Simulation summary

In experiments on PbS (Fm-3m), the density is 7.6 g/cm³ (rock salt, 300 K) and a = 5.93 Å (rock salt, 298 K). DFT (PBEsol) gives rock-salt lead monosulfide a density of 7.726 g/cm³, a mean distance to the nearest neighbour of 2.951 Å, a lattice constant a of 5.903 Å and a mean distance from the Pb site to its 6 nearest neighbours of 2.951 Å.
DFT-LDA predicts that AgIn₃ (I4/mmm, tetragonal) (biaxially strained by +2% in the (001) plane, cell otherwise fixed) has a density of states within about 0.2 eV of the Fermi level of 0.417 states/eV per atom, a mean Fermi velocity of 12.56 10⁵ m/s, an energy relative to the unstrained cell of 7.479 meV/atom and a mean in-plane stress, positive in tension of 2.501 GPa.